Computed values

Cd2Hg2S3Se (space group P3m1), -1% biaxial strain in the (10-10) plane by DFT-LDA → energy difference ΔE with respect to the unstrained lattice 1.091 meV/atom, mean in-plane normal stress in the tension-positive convention -0.698 GPa
Al<sub>2</sub>B<sub>3</sub>N<sub>4</sub>As (space group #8), pressure: 4.5 GPa by DFT-LDA → volume per atom 10.4 Å³/atom
ZrTiV<sub>2</sub>Co<sub>4</sub>Si<sub>4</sub> (space group #6) by r2SCAN meta-GGA → volume per atom 12.7 Å³/atom
VTaGe<sub>2</sub> (space group #166) by optB88-vdW → D(E) averaged from about 0.2 eV below to about 0.2 eV above E<sub>F</sub> 1.068 states/eV per atom, avg. Fermi velocity v<sub>F</sub> 2.334 10⁵ m/s, electron spin polarization in an energy window around E<sub>F</sub> 31.93 %, maximum local spin moment 0.845 Bohr magnetons